RPBE run on Rh3In5SiTe (Fmm2) (remark: +0.99 eV and +0.89 eV on other faces) finished: adsorption energy of O less that of CO by RPBE = 2.03 eV
r²SCAN+rVV10 run on Sr6BeTh6F30 (11-20) (R-3) finished: surface energy = 0.80 J/m²
r²SCAN+rVV10 run on K2AgNbS4 (Fddd) finished: energy of formation = -1.13 eV per atom
DFT (r2SCAN) run on InAlF4 (Cmcm) finished: net moment = 0.00 μB per atom
DFT (PBEsol) run on γ-tin(IV) nitride finished: net moment = 0.00 μB per atom
a fit to the RPA's screening (on r²SCAN's bands) run on NaNdSe2 (R-3m) finished: inverse range of the screening = 1.17 Å⁻¹
DFT (r2SCAN) run on Ba3O2(O2) (P4/nmm) finished: electronic permittivity by r2SCAN = 3.76
DFT (PBEsol) run on beta-CoGa finished: density = 9.33 g/cm³, energy above competing phases = -13 meV/atom, states at Fermi level = 0.61 per eV per atom
DFT (r2SCAN) run on Ac2Pd6Si (P4mm) finished: energy of formation = -0.83 eV per atom
hybrid DFT (HSE06) run on Hg2(S2)(SO4) (P21/m) finished: computed band gap = 3.29 eV
r²SCAN+rVV10 run on Ge4Te3Se4 (P-1), no spin finished: energy of formation = -0.14 eV per atom
r²SCAN+rVV10 run on NaLi2Ti4Nb4Ga9 (P4/nmm) finished: density = 5.93 g/cm³, energy above competing phases = 80 meV/atom, cohesive energy = 4.29 eV/atom, states at Fermi level = 0.43 per eV per atom
r²SCAN+rVV10 run on Cs2Sc3O2N2 (P21/m) finished: net moment = 0.00 μB per atom
r²SCAN+rVV10 run on Y2Bi4O8Te (001) (P42/mcm) (remark: perhaps lowered by a distortion) finished: surface energy = 0.70 J/m²
DFT (r2SCAN) run on beta-GaS (P63/mmc) finished: binding energy of a hydrogen-like donor = 230.6 meV, orbital radius of a hydrogen-like donor = 4.2 Å, static permittivity that screens a point charge = 7.4
DFT (r2SCAN) run on Pt4Si (Cmmm) finished: computed band gap = 0.00 eV
r²SCAN+rVV10 run on Sn3O4F4 (P-4m2) finished: energy of formation = -2.24 eV per atom
r²SCAN+rVV10 run on Nb8Sn3C6 (P-6m2) finished: energy of formation = -0.55 eV per atom
DFT (r2SCAN) run on GaVO4 (P-1) finished: mean surface energy of the equilibrium shape = 0.62 J/m², share of the equilibrium shape on its main form of face = 30 %, flatness of the equilibrium shape = 1.35, elongation of the equilibrium shape = 1.12, sphericity of the equilibrium shape = 0.87, formation energy of a 5 nm particle = -2.269 eV per atom
DFT (r2SCAN) run on CuZn4S4F (P213) finished: bulk modulus = 69 GPa
DFT (r2SCAN) run on PtAlO4 (Cmmm) finished: net moment = 0.00 μB per atom
DFT (r2SCAN) run on Ca2Zr3O8 (C2/m), (001) surface (remark: on (001), next to Ca, O and Zr) finished: barrier to splitting gaseous H2 in r2SCAN = 0.79 eV, barrier to splitting adsorbed H2 in r2SCAN = 0.89 eV, transition-state energy for splitting H2 in r2SCAN = 0.79 eV, energy of H2's fragments side by side in r2SCAN = 0.39 eV
an optimally tuned hybrid (PBE-based, with a spin-orbit correction) run on InSiAsO6 (P312) finished: computed excess of the least direct gap over the band gap, by the optimally tuned hybrid = 0.20 eV
hybrid DFT (HSE06) run on BaMg3GaAlGe2O10Cl2 (P21) finished: net moment = 0.00 μB per atom
hybrid DFT (HSE06) run on MgSnP2 (Pna21) finished: energy of formation = -0.39 eV per atom
HSE06+D3 run on PbF3 (P42/mcm) finished: net moment = 0.00 μB per atom
DFT (r2SCAN) run on Fe3Al2N3 (P-3m1) finished: density = 5.14 g/cm³, energy above competing phases = 490 meV/atom, cohesive energy = 4.81 eV/atom, states at Fermi level = 0.44 per eV per atom
DFT (r2SCAN) run on CsNa2BO3 (Pmmn) finished: shear modulus = 26 GPa, Young's modulus = 66 GPa
DFT (r2SCAN) run on Ta8SeS (Cm) finished: shear modulus = 56 GPa, Young's modulus = 149 GPa
hybrid DFT (HSE06) run on thallium pyrovanadate (P-3m1) finished: computed least direct gap = 3.30 eV, computed band gap with spin-orbit coupling = 3.03 eV
r²SCAN+rVV10, harmonic run on TlGaO2(OH)2 (Cm) finished: lowest optical phonon at Γ (negative if imaginary) by r2SCAN = 83 cm⁻¹, highest phonon at Γ without the LO shift by r2SCAN = 2815 cm⁻¹, lowest phonon among the waves that double the cell (negative if imaginary) by r2SCAN = 25 cm⁻¹, most imaginary phonon (negative, or 0 if there is none) by r2SCAN = 0 cm⁻¹, top of the phonon spectrum by r2SCAN = 3009 cm⁻¹, mean phonon frequency by r2SCAN = 637 cm⁻¹
DFT (r2SCAN) run on Na2Mg4TiF14 (C2/m) finished: net moment = 0.00 μB per atom